Simulation summary

Q: What does r2SCAN, from the optical spectrum give for GeAs3Se6 (R3, #146)?
A: The intraband plasma energy ħω_p is 1.51 eV.

Task: estimate the r²SCAN result for AcSi3 (actinium silicide) (P63/mmc, #194).
Answer: density 6.04 g/cc, ΔE vs. competing phases 123 meV per atom, atomisation energy per atom 4.71 eV per atom and electronic density of states at the Fermi level N(EF) 0.40 per eV per atom

Q: What does r2SCAN+U give for VOF2 (vanadium(IV) oxyfluoride) (Cc, #9)?
A: The formation energy from the elements is -2.85 eV per atom.

Task: estimate the r²SCAN result for Na2BaSi2O6 (P21).
Answer: net magnetization 0.00 Bohr magnetons per atom

Q: What does r²SCAN give for the (011) face of Zr3ZnN (zirconium zinc nitride) (Cmcm, #63)?
A: The work function Φ is 3.55 eV.

Task: estimate the r²SCAN result for Sr5Bi2Sb2 (strontium bismuth antimonide) (Cmce, #64).
Answer: density 5.51 g/cc, ΔE vs. competing phases 8 meV per atom and atomisation energy per atom 3.23 eV per atom

Task: estimate the r²SCAN result for Cd3BeTe4 (cadmium beryllium telluride) (I-42m, #121).
Answer: bulk modulus B 44 GPa

Q: What does r²SCAN give for La4Ni3O10 (Cmce)?
A: The formation energy from the elements is -2.69 eV per atom.

Q: What does r2SCAN, of the electrons alone, at long wavelengths give for Ag2CuAsS4 (I-4, #82)?
A: The Δn is 0.095 and the refractive index n is 3.156.

Q: What does r²SCAN give for B3 magnesium telluride (temperature: 600, carriers: electrons, doping: 19)?
A: The electron drift mobility along the second-best axis at T = 600 K from AMSET is 39 cm²/(V s), the relative contribution of polar optical phonons to electron scattering in the pure crystal at 600 K is 92 %, the polar optical phonon scattering rate of electrons in the pure crystal at 600 K is 123.6 per ps, the AMSET-calculated mobility at 600 K for an electron concentration of 10¹⁹ cm⁻³ is 31 cm²/(V s), the electrical conductivity at an electron concentration of 10¹⁹ cm⁻³ and 600 K (AMSET) is 49 S/cm and the (S²σ)_max along the best-performing axis (n-type, T = 600 K, AMSET) is 12.6 μW/(cm K²).

Task: estimate the r2SCAN+rVV10 result for TlNb12As4Te12 (Cm, #8).
Answer: cell volume per atom 23.3 Å3/atom

Q: What does PBEsol give for PdSbSe (P213, #198)?
A: The room-temperature resistivity is 37.9 μΩ·cm.

Q: What does PBEsol give for the (331) face of intermetallic ErCu2In (Fm-3m, #225)?
A: The γ_surf is 1.52 J/m².

Task: estimate the vdW-DF-cx result for As2OS2 (P4/nmm).
Answer: formation energy from the elements -0.37 eV per atom

Task: estimate the r²SCAN result for intermetallic Ca3In (P63/m, #176).
Answer: density 2.83 g/cc, ΔE vs. competing phases 22 meV per atom, atomisation energy per atom 2.53 eV per atom and electronic density of states at the Fermi level N(EF) 0.61 per eV per atom

Q: What does the Bethe-Salpeter equation for an X-ray absorption spectrum (on r2SCAN's bands) give for HoBr2F (P63/mmc, #194)?
A: The X-ray absorption cross section at the first maximum of the fluorine K edge from the Bethe–Salpeter equation is 2.07 Mb.

Q: What does r²SCAN give for La4Re6O19 (lanthanum rhenium oxide) (I23, #197)?
A: The chroma is 19, the perceptual lightness L* is 43, the a* (CIE 1976 L*a*b*) is 17, the CIELAB b* is -9, the solar absorptance of a flat surface is 77 % and the daylight transmittance at a film thickness of 10 nm is 81 %.

Q: What does r2SCAN+rVV10 give for chalcopyrite TlAgSe2?
A: The formation energy from the elements is -0.21 eV per atom.

Task: estimate the r2SCAN+rVV10 result for LiTi2S4 (lithium titanium sulfide) (C2/m, #12).
Answer: cell volume per atom 17.6 Å3/atom

Task: estimate the r2SCANh result for defect chalcopyrite mercury gallium telluride.
Answer: ion-clamped dielectric constant 9.10, lowest optical phonon frequency at Γ 43 cm⁻¹ and maximum zone-center phonon frequency with LO-TO splitting 223 cm⁻¹

Task: estimate the HSE06 result for MgCd2ZnSe4 (magnesium cadmium zinc selenide) (I-4, #82).
Answer: theoretical minimum direct energy gap 2.23 eV

Task: estimate the r2SCAN+rVV10 result for ZrSeS (P3m1, #156).
Answer: cell volume per atom 24.2 Å3/atom

Task: estimate the r²SCAN result for intermetallic Mg2Ag6In (P42/mnm, #136).
Answer: bulk modulus B 85 GPa

Task: estimate the HSE06 with independent particles result for MgHgSi2P4 (I-4, #82) (wavelength: 1550).
Answer: optical absorption coefficient at 1550 nm (HSE06 bands) 0 per μm and electronic contribution to the relative permittivity from HSE06 bands at the independent-particle level 8.67